{"formula": "Al2 B1 Ga1 P4", "sg": "Pmm2", "case": "silicon incorporated on the boron sublattice, on 1 of 4 sublattice sites", "xc": "rSCAN", "remark": "doubtful: it includes the strain energy of another functional's geometry", "substitution energy [eV]": -0.4}
{"formula": "Sc5In2N7", "sg": "C2/m", "case": "neutral Sc vacancy (site 2 of 3), 42-atom cell, from the pure elements", "xc": "PBE", "formation energy [eV]": 8.8}
{"formula": "CaV2O6", "sg": "C2/m", "case": "(110) surface, 10.3 Å film", "xc": "PBEsol", "mean distance to the nearest neighbour [Å]": 1.758, "distance between the film's outermost nuclei [Å]": 9.493, "shortest distance between two atoms [Å]": 1.630}
{"formula": "Fe3Co", "sg": "Pmma", "case": "(100) surface, 7.9 Å film", "xc": "PBEsol", "net magnetic moment [μB/atom]": 2.4}
{"formula": "Co1 Cu1 Ni1(100) slab", "sg": "I4mm", "case": "4.9 Å slab", "xc": "r2SCAN", "density of states within about 0.2 eV of the Fermi level [states/eV per atom]": 0.820, "spin polarisation near the Fermi level [%]": -56.18, "largest spin moment on one atom [μB]": 2.076}
{"formula": "Hf2 Se6 V1", "sg": "C2/m", "case": "ultrathin sheet, number of layers: 1", "xc": "PBE+D3(BJ)", "work function [eV]": 5.4}
{"formula": "MoB2 (molybdenum diboride)", "case": "(11-20)-oriented film, ca. 11 Å thick, outermost molybdenum exchanged for tungsten", "xc": "PBEsol", "work function [eV]": 5.3}
{"formula": "O7 Sc2 Si1 Ti1", "sg": "Cm", "xc": "PBEsol", "elastic Debye temperature [K]": 595.4}
{"formula": "Cd1 Hg2 S3", "sg": "P3m1", "case": "neutral mercury vacancy (site 1 of 2), 24 atoms per supercell", "xc": "r2SCAN+rVV10", "remark": "doubtful: the moment doesn't fit the electron count, so bands are partly filled on this k-mesh", "net spin moment of the cell [μB]": 0.967, "largest spin moment on one atom [μB]": 0.101}
{"formula": "Co8 Mo1 Nb3", "sg": "P-4m2", "xc": "r2SCAN", "remark": "doubtful: it includes the strain energy of another functional's geometry", "energy of mixing from NbCo2 and MoCo2 in the Fd-3m structure [meV/atom]": -79.58}
{"formula": "alpha-quartz silicon dioxide", "sg": "P3_121", "case": "gallium incorporated on the silicon sublattice, on 1 of 9 sublattice sites", "xc": "MACE-MPA-0+D3(BJ) (machine-learned potential)", "substitution energy [eV]": 5.0}
{"formula": "Al2 Mg3 O6", "sg": "R3m", "case": "neutral magnesium vacancy (site 2 of 3), 44 atoms per supercell", "xc": "revPBE+D3(BJ)", "computed widest gap near the Fermi level [eV]": 3.198, "computed gap between filled and empty levels [eV]": 0.321}
{"formula": "GeSi2N4", "sg": "P21/m", "case": "neutral N interstitial, 28-atom cell", "xc": "r2SCAN", "net spin moment of the cell [μB]": 1, "largest spin moment on one atom [μB]": 0.588}
{"formula": "Al1 In1 N2", "sg": "P3m1", "case": "neutral nitrogen interstitial, 36 atoms per supercell", "xc": "PBEsol", "net spin moment of the cell [μB]": 1.029, "largest spin moment on one atom [μB]": 0.368}
{"formula": "Mo2RuN3", "sg": "Cc", "case": "neutral Mo vacancy (site 2 of 2), 36-atom cell, from the pure elements", "xc": "SevenNet-0 (machine-learned potential)", "formation energy [eV]": 0.5}
{"formula": "monoclinic gallia(100) slab", "case": "17.9 Å slab", "experimental value": "bulk Ga2O3 (β, C2/m): optical gap = 4.7 eV (single crystal, (100) face, UV transmission)", "xc": "PBEsol", "computed band gap [eV]": 2.2}
{"formula": "Al1 N4 Sc3", "sg": "R-3m", "case": "neutral nitrogen vacancy (next to 6 Sc), 32 atoms per supercell", "xc": "PBEsol", "mean outward shift of the defect site's first shell of neighbours [Å]": 0.057, "largest shift of a host atom [Å]": 0.061}
{"formula": "hcp hafnium(11-20) slab", "sg": "P6_3/mmc", "case": "4.8 Å slab", "xc": "PET-MAD-S 1.6 (machine-learned potential)", "surface energy [J/m2]": 2.0}
{"formula": "Ag4 Br1 Cl3", "sg": "Pm-3m", "xc": "PET-OMAD-S (machine-learned potential)", "elastic Debye temperature [K]": 146.6}
{"formula": "As1 Cs2 Na1 O4", "sg": "P2_1/m", "case": "neutral arsenic vacancy, 32 atoms per supercell", "xc": "PBEsol", "mean outward shift of the defect site's first shell of neighbours [Å]": -0.344, "largest shift of a host atom [Å]": 0.835}
{"formula": "Ni3Al4", "sg": "C2/m", "case": "(001) surface, 9.1 Å film", "xc": "vdW-DF-cx", "remark": "doubtful: it includes the strain energy of another functional's geometry", "surface energy [J/m2]": 1.8}
{"formula": "TiMo2", "sg": "Fmmm", "case": "(010) surface, 6.9 Å film", "xc": "PBE", "density of states within about 0.2 eV of the Fermi level [states/eV per atom]": 1.402}
{"formula": "Y2Sc3N5", "sg": "C2/m", "xc": "PBEsol", "lattice constant a [Å]": 10.85, "lattice constant b [Å]": 3.280, "lattice constant c [Å]": 8.044}
{"formula": "InTe (indium monotelluride)", "sg": "R3m", "case": "ultrathin sheet, number of layers: 1", "xc": "SevenNet-l3i5+D3(BJ) (machine-learned potential)", "cleavage energy [J/m2]": 0.3}
{"formula": "LiTiO2", "sg": "I41/amd", "xc": "PBEsol", "volume [Å³/atom]": 8}
{"formula": "WGe2 (tungsten digermanide)", "sg": "I4/mmm", "case": "(001)-oriented surface, 16.4 Å slab", "xc": "SevenNet-0 (machine-learned potential)", "surface energy [J/m2]": 0.1}
{"formula": "Ge3 S7 Se3 Sn2", "case": "ultrathin sheet", "xc": "PET-OMat-S (machine-learned potential)", "energy of mixing from Sn5S7Se3 and Ge5S7Se3 as such sheets [meV/atom]": 16.94}
{"formula": "Ca3 Mn1 O4", "sg": "C2/m", "xc": "PBEsol", "largest spin moment on one atom [μB]": 4.171}
{"formula": "Al2 In1 P3", "sg": "Imm2", "xc": "HSE06", "computed band gap [eV]": 2.2}
{"formula": "PtAs2 (platinum diarsenide)", "sg": "Pa-3", "case": "cobalt incorporated on the platinum sublattice, on 1 of 8 sublattice sites", "xc": "r2SCAN", "remark": "doubtful", "substitution energy [eV]": 1.3}
{"formula": "Hf1 N2 Ta2 Zr1", "sg": "P4mm", "case": "neutral hafnium interstitial, 24 atoms per supercell", "xc": "PBEsol", "largest shift of a host atom [Å]": 2.408}
{"formula": "Ge2 O8 Ta1 Y1", "sg": "I-4", "xc": "r2SCAN", "remark": "doubtful: it includes the strain energy of another functional's geometry", "formation energy [eV/atom]": -2.6}